Simulation summary

HSE06 gives Li3UO4 (P2/c) (remark: doubtful: it includes the strain energy of another functional's geometry) a total-energy difference E − E(ordered I4/mmm) of 58.58 meV atom⁻¹.